Calculated properties

rev-vdW-DF2 run on reaction chd* → cyclo[CH2CHCHCHCHCH]* + H* on Ru(0001) precovered with 1.3 dmpd per nm², 1.59 nm² cell, chd: 1,3-cyclohexadiene, dmpd: 2,4-dimethylpentadienyl (remark: this method missed its lab check on clean surfaces' barriers; any barrier to entering the layer is left out) finished: energy of the activated complex relative to the reactant in the gas phase = -1.98 eV
rev-vdW-DF2 run on adsorbed CH3CH2OH → adsorbed CH3CHOH + adsorbed H on Ir(111) bearing 2.5 Me-amd ligands per nm², 1.61 nm² cell, Me-amd: N,N'-dimethylacetamidinate (remark: this method missed its lab check on clean surfaces' barriers; any barrier to entering the layer is left out) finished: energy of the activated complex relative to the reactant in the gas phase = 0.04 eV